Computed values

Formula, System, Functional, Remark, Thermochemical threshold energy at 0 K [eV]
electron-impact dissociative attachment of TiCl(OH)3 gas forming Ti(OH)3 and Cl⁻, -, B2GP-PLYP-D3(BJ)//ωB97X-D3(BJ), not checked against measurements, 0.75
the gas-phase dissociative electron attachment e⁻ + BCl2(dmp) → BCl(dmp) + Cl⁻, dmp: 3-dimethylaminopropyl, r2SCAN-D4//ωB97X-D3(BJ), not checked against measurements, 1.31
gas-phase dissociative electron attachment e⁻ + SiMe(OEt)3 → SiMe(OEt)2 + OEt⁻, -, ωB97M-V//ωB97X-D3(BJ), not checked against measurements, 3.72
the gas-phase dissociative ionization e⁻ + ClF2 → ClF + F⁺ + 2 e⁻, -, PBE0-D3(BJ)//ωB97X-D3(BJ), not checked against measurements, 18.39